formula & case & theory & remark & result \\
\hline
Si(100)-2×1 slab with the dangling bond of every dimer atom saturated by one H & reaction Si-H* + Al(acac)3 → Si-Al(acac)2* + Hacac (ligand exchange on a hydrogen-ended surface), 1.18 nm² cell & HSE06-D3(BJ)//r2SCAN+rVV10 with a ωB97M-V cluster correction & not checked against measurements; crowded by its periodic images & E(TS) − E(adsorbed reactants) 2.36 eV; E(TS) − E(separated reactants) 1.53 eV; reverse barrier height measured from the adsorbed product state 0.23 eV \\
bare α-quartz SiO2(0001), closed by siloxane bridges & etch step (*O)2SiF2 + H2O(g) → (*O)SiF2(OH) + *OH (H2O breaking the Si-O back bond; once the site has reacted with 2 HF), 1.44 nm² cell & ωB97M-V//r2SCAN+rVV10 with a CCSD(T) cluster correction & r2SCAN+rVV10 missed its lab check on barriers & forward activation barrier starting from the adsorbed reactant 1.19 eV; energy of the TS referenced to the separated reactants 0.88 eV; transition-state energy relative to the final state, ETS − EFS 1.07 eV \\
hydroxylated α-Al2O3(0001), with 15.3 bridging OH per nm² & reaction O-H* + O-Si(SiCl3)Cl2* → (O)2Si(SiCl3)Cl* + HCl (later ligand exchange; following O-H* + Si2Cl6 → O-Si(SiCl3)Cl2* + HCl; the grafted Si is bonded to one O and two OH of the surface; SiCl3 = trichlorosilyl), 1.37 nm² cell & RPBE//r2SCAN+rVV10 & r2SCAN+rVV10 missed its lab check on barriers; a lower path may exist; other bonds change too; the products lie above the transition state; the saddle covers only part of the step & activation energy (largest minimum-to-saddle rise) 0.37 eV \\
(111)-oriented germanium in which every top surface atom carries one H atom & etch step (*Ge)GeH2(OH) + HF(g) → *GeH + GeH2F(OH)(g) (HF breaking the last Ge-Ge back bond), 1.25 nm² cell & r2SCAN+rVV10 & this method missed its lab check on barriers & E(TS) − E(adsorbed reactants) 1.94 eV; ΔE‡ measured from the separated reactants 1.39 eV; activation energy of the reverse reaction starting from the adsorbed products 1.73 eV \\
clean InN(0001)-(2×2) with In adatoms & reaction PH3(g) → PH2* + H* (dissociative adsorption; PH2 goes to the In rest atom and H to the In adatom) at an adatom and the nearest rest atom (bare In and bare In), 1.30 nm² cell & RPBE//r2SCAN+rVV10 & r2SCAN+rVV10 missed its lab check on barriers; its electronic state is in doubt; the surface has already gained unpaired spins & surface reaction barrier from the adsorbed reactant, E_act 0.72 eV \\
β-Si3N4(0001) surface with 6.0 NH2/nm² and 6.0 NH/nm² & reaction N-H* + Si(OMe)4 → N-Si(OMe)3* + MeOH (first ligand exchange), 1.50 nm² cell & HSE06-D3(BJ)//r2SCAN+rVV10 with a CCSD(T) cluster correction & r2SCAN+rVV10 missed its lab check on barriers; a higher saddle may lie on the way & E(TS) − E(adsorbed reactants) 1.27 eV; E(TS) − E(separated reactants) 0.56 eV; reverse barrier height measured from the adsorbed product state 0.88 eV; largest energy rise from any state to any later state along the reaction coordinate, including product desorption 1.27 eV \\
bare InP(110) surface & reaction SiH3(NiPr2) → SiH3* + NiPr2* (dissociative adsorption), 1.47 nm² cell & HSE06-D3(BJ)//r2SCAN+rVV10 & r2SCAN+rVV10 missed its lab check on barriers; a lower path may exist & surface reaction barrier from the adsorbed reactant, E_act 1.19 eV; apparent barrier referenced to separated reactants 0.15 eV; reverse barrier height Eb,rev 0.78 eV; maximum uphill energy along the reaction pathway, from any state to any later one 1.19 eV \\
fluorinated β-Ga2O3(010) with 11.6 F/nm² & ligand transfer F* + SiCl(CH3)3 → Cl* + SiF(CH3)3, which hands Cl to a top Ga atom (originally bonded to 3 F and 2 O), 1.37 nm² cell & rev-vdW-DF2//r2SCAN+rVV10 & r2SCAN+rVV10 missed its lab check on barriers; the surface is metastable, as it has a lower form & forward activation barrier starting from the adsorbed reactant 0.66 eV; energy of the TS referenced to the separated reactants -0.18 eV; activation energy of the reverse reaction, measured from the adsorbed products 1.24 eV \\